First-principles data

With SCAN, we obtain for Zr substituting for Lu in LuGaO3 [P3m1] (under -3.6% of biaxial strain in the (0001) plane (on the ordered crystal's own axes), 25% Zr) (remark: doubtful) a total magnetization of the cell of 0.079 μB and a highest spin magnetic moment among all atomic sites of 0.005 μB. Calculations on CaMgTe2 [P3m1] (under +1.2% of biaxial strain in the (0001) plane) with DFT (PBEsol) yield an a-axis length of 4.796 Å and a c of 7.717 Å.